1. fluorite calcium difluoride, (110) in-plane biaxial strain of +3%, no out-of-plane cell relaxation: PBEsol elastic strain energy 13.63 meV per atom, average in-plane stress (tensile positive) 5.094 GPa
2. shcherbinaite (vanadia), under uniaxial strain of +4.5% in the [010] direction, other dimensions fixed: r2SCAN elastic strain energy 15.62 meV per atom, applied uniaxial stress (σ > 0 for tension) 8.476 GPa
3. cubic Laves phase TiCo2, +3% (110) biaxial strain: MEAM (force field) elastic strain energy 21.63 meV per atom, average in-plane stress (tensile positive) 9.251 GPa
4. CdI2-type germanium(II) iodide (P-3m1), (0001) in-plane biaxial strain of +1.5%, no out-of-plane cell relaxation: rVV10 elastic strain energy 2.673 meV per atom, average in-plane stress (tensile positive) 0.755 GPa
5. Ba2Te2SeS (P1), +1.2% (001) biaxial strain: MS0 elastic strain energy 1.735 meV per atom, average in-plane stress (tensile positive) 0.667 GPa
6. MgSnP2O8 (C2/m), -1.5% (100) biaxial strain: SevenNet-0 (machine-learned potential) elastic strain energy 3.112 meV per atom, average in-plane stress (tensile positive) -2.875 GPa
7. SnSi3 (P3m1), -1% uniaxial deformation along [0001]: r2SCAN elastic strain energy 1.352 meV per atom, applied uniaxial stress (σ > 0 for tension) -1.816 GPa
8. orthorhombic bismuth metasilicate (Cmc2_1), -1.5% (100) biaxial strain: r2SCAN elastic strain energy 3.203 meV per atom, average in-plane stress (tensile positive) -2.499 GPa
9. In3Ga2P2Sb3 (C2), (010) in-plane biaxial strain of +1.6%, no out-of-plane cell relaxation: r2SCAN+D3(BJ) elastic strain energy 5.705 meV per atom, average in-plane stress (tensile positive) 1.957 GPa
10. Cu2SiO4 (I-42d), +0.8% biaxial strain in the (001) plane: PBEsol (remark: doubtful) elastic strain energy 0.377 meV per atom, average in-plane stress (tensile positive) 0.448 GPa
11. half-Heusler ZrPdSn, -1% (111) biaxial strain: PBEsol elastic strain energy 3.436 meV per atom, average in-plane stress (tensile positive) -2.524 GPa
12. InAl2N3 (P3m1), -2% uniaxial deformation along [0001]: PET-OMat-S (machine-learned potential) elastic strain energy 5.331 meV per atom, applied uniaxial stress (σ > 0 for tension) -6.848 GPa
13. LaTaO4 (I41/a), +3.6% biaxial strain in the (001) plane: PBEsol elastic strain energy 25.85 meV per atom, average in-plane stress (tensile positive) 7.690 GPa
14. InGa3N4 (P-4m2), under uniaxial strain of +2.25% in the [100] direction, other dimensions fixed: r2SCAN elastic strain energy 6.191 meV per atom, applied uniaxial stress (σ > 0 for tension) 7.143 GPa
15. Bi6WO12 (R-3), strained +4.5% in shear between [1-100] and [11-20]: r2SCAN elastic strain energy 2.697 meV per atom, shear stress σs 1.212 GPa
16. Ru2CoAl4 (R-3m), -2% uniaxial deformation along [11-20]: PET-OMat-S (machine-learned potential) elastic strain energy 2.946 meV per atom, applied uniaxial stress (σ > 0 for tension) -3.130 GPa